{"compound": "Rb2BeCdAs2", "space_group": "P-4m2", "method": "MN15-L", "remark": "doubtful", "reciprocal of the direction-averaged inverse hole effective mass [m_e]": 0.427}